| Compound | Symmetry | System | Functional | Remark | εs | observed |
|---|---|---|---|---|---|---|
| monoclinic ZrCl4 (zirconium(IV) chloride) | P2/c, no. 13 | -1% [100] uniaxial strain | PBE+D3(BJ) | - | 6.1 | - |
| cotunnite-type lead difluoride | - | - | r²SCAN | - | 40.0 | PbF2 (phase not stated): static permittivity = 29.3 |
| β-Ge3N4 | P63/m | - | GGA-PBE | - | 10.3 | Ge3N4 (phase not stated): static permittivity = 6.5 (film) |
| wurtzite boron phosphide | - | - | GGA-PBEsol | - | 9.4 | BP (zincblende, F-43m): static permittivity = 11 (300 K) |
| rhombohedral CuAlTi2O6 (copper aluminum titanium oxide) | R3, no. 146 | - | r²SCAN | doubtful | 26.2 | - |
| Cs2LiGaH4F2 | C2/m | +2% uniaxial strain along [001], other dimensions held | GGA-PBEsol | - | 9.6 | - |
| cubic perovskite RbZnF3 | Pm-3m | +0.5% biaxial strain in the (111) plane | GGA-PBE | - | 9.7 | - |
| rhombohedral Cs2FBr | R-3m, no. 166 | - | GGA-PBE | - | 9.9 | - |
| trigonal Mg3Cd3S5Se | P3m1, no. 156 | - | GGA-PBEsol | - | 8.1 | - |
| tetragonal ZnGaAlSe4 (zinc gallium aluminum selenide) | I-4, no. 82 | under an applied pressure of 2 GPa | GGA-PBEsol | - | 10.1 | - |
| fluorite CdF2 | Fm-3m | - | LDA | - | 7.6 | static permittivity = 8.49 (fluorite, 298 K) |
| trigonal BiSbCl3I3 | P3, no. 143 | - | PBE+D3(BJ) | - | 17.1 | - |